{"compound": "monoclinic ZrO2", "space_group": "P21/c", "system": "Cu on Zr's site, charge 0, spin 1/2, about C1 symmetry, nucleus: O with 2 Zr at 2.08 to 2.11 Å and 1 O at 2.38 Å, with the most spin", "method": "PBEsol on HSE06 geometries", "isotropic ¹⁷O hyperfine coupling a [MHz]": -23.3, "axial ¹⁷O hyperfine coupling b (A∥ = a + 2b) [MHz]": -93.4, "quadrupole coupling eQVzz/h of ¹⁷O [MHz]": -9.70, "net spin on the atom (in its Voronoi cell) [electrons]": 0.623}
{"compound": "isolated slab with 12 metal-atom layers built from bulk ferroelectric Pca21 Hf0.5Zr0.5O2 in the (011) orientation", "system": "spontaneous polarization along c, Hf and Zr on alternating atomic planes, 1 × 2 lateral cell, positive face gains and negative face loses 1 O²⁻ per 75 Å²", "method": "PBEsol on r2SCAN+rVV10 geometries", "remark": "not checked against measurements", "surface energy (mean of both faces) [J/m2]": 1.53, "energy relative to the bulk monoclinic (P21/c) phase [meV per cation]": 354.3, "energy of the crystal that it was cut from relative to the bulk monoclinic (P21/c) phase [meV per cation]": 55.2, "vacuum level at the polarization's positive face minus that at its negative face [eV]": -0.02}
{"compound": "low-density amorphous structure of InGaZnO4 at 5.24 grams per cubic centimetre", "system": "Zn atom (bonded to 3 O; to 4 O without the defect; 2.60 Å from the defect) at an O vacancy holding one H (charge +1; as H on metal; the missing O was bonded to 2 Ga and 2 Zn; nearest metals Ga at 1.8 Å, Ga at 1.9 Å, Zn at 2.6 Å, Zn at 3.3 Å and Zn at 3.6 Å)", "method": "LAK on r2SCAN geometries", "remark": "such values missed their lab check; a learned potential made the glass", "quadrupole coupling C_Q of ⁶⁷Zn [MHz]": 55.9}
{"compound": "ZnEt2 adsorbed on bare bixbyite In2O3(111)", "system": "intact molecule, surface coverage 0.56 nm^-2", "method": "HSE06-D3//r2SCAN+rVV10", "remark": "not checked against measurements; at best metastable, as a reacted form is lower in r2SCAN+rVV10", "adsorption energy (negative if bound) [eV]": -1.45}
{"compound": "alpha-Al2O3", "space_group": "R-3c", "system": "Y on Al's site, charge +1, spin 1/2, about C1 symmetry, nucleus: Al with 6 O at 1.84 to 1.98 Å, 1.88 Å from the atom with the most spin", "method": "HSE06", "remark": "the isotropic part lacks core polarization", "isotropic ²⁷Al hyperfine coupling a [MHz]": -17.6, "axial ²⁷Al hyperfine coupling b (A∥ = a + 2b) [MHz]": 0.89}
{"compound": "α-cristobalite SiO2(101) with 4.9 Q³ silanols/nm²", "system": "C atom (in C6H18N3O3Sn; bonded to 3 H and N; one of 5 alike) of the adsorbed product of the step O-Sn(NMe2)3* + O3 → O-Sn(NMe2)2(NMeCH2-OOOH)* (earlier: Sn(NMe2)4 binds at O-H and loses NMe2 as HNMe2), at a coverage of 0.61/nm²", "method": "HSE06 ΔSCF on r2SCAN+rVV10 geometries", "remark": "not checked against measurements; the product may have lower forms", "core-level C 1s binding-energy shift (relative to C bonded to 3 H and N in gaseous Sn(NMe2)4) [eV]": 0.43}
{"compound": "interstitial H near the interface of amorphous Al2O3 on β-Ga2O3(-201)", "system": "0.0 Å into the β-Ga2O3 from interface 2, bonded to 1 O at charge +1, bonded to 1 Ga at charge -1, Fermi level at the VBM of β-Ga2O3, against H2 molecules", "method": "HISS", "remark": "one site in one model; the H stays a proton, with its electrons on the stack's own atoms; not checked against measurements", "formation energy (charge 0) [eV]": 1.64}
{"compound": "RuAl", "space_group": "Pm-3m", "system": "free-standing 0.63 nm thick (110) film, 3 atomic layers, with 7.9 N atoms/nm² adsorbed in an ordered layer on the top face", "method": "RPBE on rescaled r2SCAN geometries", "density of states at the Fermi level (per atom of the conductor) [states/(eV atom)]": 0.718}